Simulation summary

| Compound | Space group | Case | Functional | Strain energy [meV/atom] | Mean in-plane stress σ∥ (positive = tensile) [GPa] |
|---|---|---|---|---|---|
| KInO2 | P63/mmc | +2% biaxial strain in the (11-20) plane | DFT-LDA | 6.885 | 3.852 |
| ottemannite ditin trisulfide | - | (001)-plane biaxial strain: -1.5% | DFT-LDA | 2.515 | -1.229 |